First-principles data

Within optB88-vdW on rev-vdW-DF2 geometries, an ordered monolayer of the carboxylic acid C7H6O2 (R-COOH → RCOO* + ½ H2, R = phenyl) on bare WC(0001), ending in W (coverage 3.42 molecules nm⁻², 1 per surface cell) (remark: this kind of calculation missed its lab check; such changes were mostly too negative; noisy by about 0.05 eV) is found to have a work function shift relative to the uncoated surface of -1.63 eV.
An ordered monolayer of the carboxylic acid C7HF5O2 (R-COOH → RCOO* + ½ H2, R = pentafluorophenyl) on bare Pt(111) (3.75 molecules per nm², 2 per cell) was studied in r2SCAN+rVV10 on rev-vdW-DF2 geometries (remark: this kind of calculation missed its lab check; such changes were mostly too negative), where its work function shift relative to the uncoated surface equals -0.40 eV.
An ordered monolayer of the amine C4H11N (R-NH2 → RNH2*, R = butyl) on unfunctionalized AlN(10-10) (coverage 4.32 molecules nm⁻², 2 per surface cell) was studied in rev-vdW-DF2 (remark: this kind of calculation missed its lab check; such changes were mostly too negative; protons moved, so the layer isn't quite the equation's product), where its ΔWF upon coating (vacuum-level offset, band bending not included) equals -0.40 eV.
Within BEEF-vdW on rev-vdW-DF2 geometries, an ordered monolayer of the sulfonic acid C8H18O3S (R-SO3H → RSO3* + ½ H2, R = octyl) on unfunctionalized TiN(100) (coverage 3.2 molecules nm⁻², 2 per surface cell) (remark: this kind of calculation missed its lab check; such changes were mostly too negative) is found to have a work function shift relative to the uncoated surface of 0.54 eV.